First-principles data

Within r2SCAN+rVV10, a loss peak (mostly the umbrella of CH3 bonded to C; the higher in wavenumber of 2 such) in the infrared difference spectrum (after less before, reacting groups only, field normal to the surface, 20 cm-1 line width) of the step Et* → CH2=CH2* + H* (earlier: Et is adsorbed alone) on clean Mo(110) (supercell cross-section 1.1 nm²) (remark: not checked against measurements; the product may have lower forms) is found to have a lost infrared intensity, normalised to one cell and quoted for a single line of matching height of 3.7 km/mol. A loss peak (mostly the antisymmetric C-H stretch of CH3 bonded to Si) in the infrared difference spectrum (after less before, reacting groups only, field normal to the surface, 20 cm-1 line width) of the step SiMe3* → SiMe2* + Me* (earlier: SiMe3(NMe2) dissociates at its bond to NMe2) on clean Ru(0001) (supercell cross-section 1.0 nm²) was studied in r2SCAN+rVV10 (remark: not checked against measurements; the product may have lower forms), where its lost infrared intensity, normalised to one cell and quoted for a single line of matching height equals 2.5 km/mol. A loss peak (mostly the symmetric C-H stretch of CH3 bonded to C) in the infrared difference spectrum (after less before, reacting groups only, field normal to the surface, 20 cm-1 line width) of the step O-H* + (O)2Hf(NEtMe)2* → (O)3Hf(NEtMe)* + HNEtMe (earlier: Hf(NEtMe)4 binds at O-H and loses NEtMe as HNEtMe, then the grafted group loses NEtMe as HNEtMe to another O-H) on amorphous SiO₂ surface model (OH coverage = 4.1 nm⁻²) (supercell cross-section 1.5 nm²) was studied in r2SCAN+rVV10 (remark: not checked against measurements; one small patch, and a learned potential made the glass; the product may have lower forms), where its lost infrared intensity, normalised to one cell and quoted for a single line of matching height equals 13 km/mol.